DFT results

With r²SCAN+rVV10, we obtain for amorphous Ge7S7Sb30Se56 (remark: a learned potential made the glass; this method failed its lab check; its conductivities tend to be low) a Allen-Feldman thermal conductivity at 300 K of 0.161 W/(m K) and a thermal diffusivity at 300 K of 0.120 mm²/s.

Calculations on amorphous Hf0.9La0.1O1.95 with r²SCAN+rVV10 (remark: a learned potential made the glass; this method failed its lab check; its conductivities tend to be low) yield a Allen-Feldman thermal conductivity at 300 K of 0.830 W/(m K) and a thermal diffusivity at 300 K of 0.334 mm²/s.

With r²SCAN+rVV10, we obtain for amorphous Si0.77La0.23O1.885 (remark: a learned potential made the glass; this method failed its lab check; its conductivities tend to be low) a Allen-Feldman thermal conductivity at 300 K of 0.684 W/(m K) and a thermal diffusivity at 300 K of 0.374 mm²/s.

Calculations on amorphous Hf0.61Ti0.39O2 with r²SCAN+rVV10 (remark: a learned potential made the glass; this method failed its lab check; its conductivities tend to be low) yield a Allen-Feldman thermal conductivity at 300 K of 0.889 W/(m K) and a thermal diffusivity at 300 K of 0.341 mm²/s.

With r²SCAN+rVV10, we obtain for amorphous Ge20S5Se25Te50 (remark: a learned potential made the glass; this method failed its lab check; its conductivities tend to be low) a Allen-Feldman thermal conductivity at 300 K of 0.123 W/(m K) and a thermal diffusivity at 300 K of 0.104 mm²/s.

Calculations on amorphous Ge42Se30S28 with r²SCAN+rVV10 (remark: a learned potential made the glass; this method failed its lab check; its conductivities tend to be low) yield a Allen-Feldman thermal conductivity at 300 K of 0.201 W/(m K) and a thermal diffusivity at 300 K of 0.139 mm²/s.

Calculations on amorphous Ta51Si26Ti23 oxide with r²SCAN+rVV10 (remark: a learned potential made the glass; this method failed its lab check; its conductivities tend to be low) yield a Allen-Feldman thermal conductivity at 300 K of 0.705 W/(m K) and a thermal diffusivity at 300 K of 0.331 mm²/s.

With r²SCAN+rVV10, we obtain for amorphous Ge15Sb12Se47Te26 (remark: a learned potential made the glass; this method failed its lab check; its conductivities tend to be low) a Allen-Feldman thermal conductivity at 300 K of 0.133 W/(m K) and a thermal diffusivity at 300 K of 0.109 mm²/s.